DFT results

Formula; Space group; Theory; Enthalpy of formation [eV atom⁻¹]
Cu2MgGeSe4; I-4; r2SCAN+rVV10; -0.56